DFT results

Calculations on Ti5CrRu6 intermetallic in Immm, no. 71 with r2SCAN yield an occupation n_3d per Ti atom of 2.7, a band center ε_3d − EF of occupied Ti states of -2.76 eV, an occupation n_3d per Cr atom of 4.9, a band center ε_3d − EF of occupied Cr states of -2.38 eV, an occupation n_4d per Ru atom of 7.4 and a band center ε_4d − EF of occupied Ru states of -3.00 eV. With r2SCAN, we obtain for In3AsO7 in C2221, no. 20 an occupation n_5s per In atom of 0.5, a DOS-weighted average of E − E_VBM over occupied In 5s states of -5.11 eV, an occupation n_5p per In atom of 0.7, a DOS-weighted average of E − E_VBM over occupied In 5p states of -3.43 eV, an occupation n_4s per As atom of 0.7 and a DOS-weighted average of E − E_VBM over occupied As 4s states of -9.57 eV. With r2SCAN+rVV10, we obtain for C15H7FO2 in P-1 an occupation n_2p per C atom of 2.6, a DOS-weighted average of E − E_VBM over occupied C 2p states of -5.00 eV, an occupation n_1s per H atom of 0.7, a DOS-weighted average of E − E_VBM over occupied H 1s states of -5.83 eV, an occupation n_2p per O atom of 4.4 and a DOS-weighted average of E − E_VBM over occupied O 2p states of -4.45 eV. Calculations on yttrium manganese silicide (YMn6Si6) in P6/mmm, no. 191 with r2SCAN yield an occupation n_4d per Y atom of 2.5, a band center ε_4d − EF of occupied Y states of -3.11 eV, an occupation n_3d per Mn atom of 5.9, a band center ε_3d − EF of occupied Mn states of -2.01 eV, an occupation n_3p per Si atom of 2.9 and a band center ε_3p − EF of occupied Si states of -3.59 eV. With r2SCAN, we obtain for Ag2ZnIn2 intermetallic in C2/c, no. 15 an occupation n_4d per Ag atom of 9.8, a band center ε_4d − EF of occupied Ag states of -5.49 eV, an occupation n_3d per Zn atom of 10, a band center ε_3d − EF of occupied Zn states of -7.91 eV, an occupation n_5s per In atom of 1.4 and a band center ε_5s − EF of occupied In states of -5.36 eV. Calculations on C10H10BrNS in P-1, no. 2 with r2SCAN+rVV10 yield an occupation n_3p per S atom of 3.6, a DOS-weighted average of E − E_VBM over occupied S 3p states of -4.24 eV, an occupation n_4p per Br atom of 5.7 and a DOS-weighted average of E − E_VBM over occupied Br 4p states of -0.16 eV. With r2SCAN, we obtain for Pd4Au5Bi intermetallic in C2/m, no. 12 an occupation n_4d per Pd atom of 9.4, a band center ε_4d − EF of occupied Pd states of -2.54 eV, an occupation n_5d per Au atom of 9.8, a band center ε_5d − EF of occupied Au states of -3.88 eV, an occupation n_6s per Bi atom of 1.8 and a band center ε_6s − EF of occupied Bi states of -11.34 eV. With r2SCAN, we obtain for strontium scandium tantalum sulfide (Sr2ScTaS6) in P21/c, no. 14 an occupation n_3d per Sc atom of 1.7, an occupation n_5d per Ta atom of 3.5, an occupation n_3p per S atom of 4.9 and a DOS-weighted average of E − E_VBM over occupied S 3p states of -2.03 eV. Calculations on graftonite-type Mn3(PO4)2 in P21/c with r2SCAN+U yield an occupation n_3d per Mn atom of 5.2, a DOS-weighted average of E − E_VBM over occupied Mn 3d states of -2.57 eV, an occupation n_3p per P atom of 1.0, a DOS-weighted average of E − E_VBM over occupied P 3p states of -6.51 eV, an occupation n_2p per O atom of 5.1 and a DOS-weighted average of E − E_VBM over occupied O 2p states of -4.29 eV. With r2SCAN+rVV10, we obtain for W2NCl9 in P21/c, no. 14 an occupation n_5d per W atom of 3.6, a DOS-weighted average of E − E_VBM over occupied W 5d states of -3.55 eV, an occupation n_2p per N atom of 3.7, a DOS-weighted average of E − E_VBM over occupied N 2p states of -2.94 eV, an occupation n_3p per Cl atom of 5.2 and a DOS-weighted average of E − E_VBM over occupied Cl 3p states of -1.83 eV. With r2SCAN, we obtain for ScZrCu intermetallic in Fmmm, no. 69 an occupation n_3d per Sc atom of 1.8, a band center ε_3d − EF of occupied Sc states of -1.45 eV, an occupation n_4d per Zr atom of 3.4, a band center ε_4d − EF of occupied Zr states of -1.28 eV, an occupation n_3d per Cu atom of 9.7 and a band center ε_3d − EF of occupied Cu states of -3.48 eV. Calculations on chromium aluminum carbide (Cr3AlC2) in P63/mmc, no. 194 with r2SCAN yield an occupation n_3d per Cr atom of 5.0, a band center ε_3d − EF of occupied Cr states of -2.68 eV, an occupation n_3p per Al atom of 2.2, a band center ε_3p − EF of occupied Al states of -3.45 eV, an occupation n_2p per C atom of 3.3 and a band center ε_2p − EF of occupied C states of -4.49 eV. With r2SCAN, we obtain for LiNb(PO4)2 in C2/m an occupation n_4d per Nb atom of 2.5, a DOS-weighted average of E − E_VBM over occupied Nb 4d states of -4.62 eV, an occupation n_3p per P atom of 1.0, a DOS-weighted average of E − E_VBM over occupied P 3p states of -4.94 eV, an occupation n_2p per O atom of 5.0 and a DOS-weighted average of E − E_VBM over occupied O 2p states of -2.76 eV. With r2SCAN+U, we obtain for calcium nickel oxide (CaNi2O4) in C2/m, no. 12 an occupation n_3d per Ni atom of 8.1, a DOS-weighted average of E − E_VBM over occupied Ni 3d states of -3.81 eV, an occupation n_2p per O atom of 5.1 and a DOS-weighted average of E − E_VBM over occupied O 2p states of -3.35 eV. With r2SCAN+rVV10, we obtain for C28H29NO5 in P1 an occupation n_2p per C atom of 2.7, a DOS-weighted average of E − E_VBM over occupied C 2p states of -5.37 eV, an occupation n_1s per H atom of 0.7, a DOS-weighted average of E − E_VBM over occupied H 1s states of -6.00 eV, an occupation n_2p per O atom of 4.3 and a DOS-weighted average of E − E_VBM over occupied O 2p states of -4.61 eV. With r2SCAN, we obtain for Zr2CuSi2 in C2/m an occupation n_4d per Zr atom of 3.2, a band center ε_4d − EF of occupied Zr states of -2.18 eV, an occupation n_3d per Cu atom of 9.6, a band center ε_3d − EF of occupied Cu states of -4.05 eV, an occupation n_3p per Si atom of 3.1 and a band center ε_3p − EF of occupied Si states of -3.51 eV.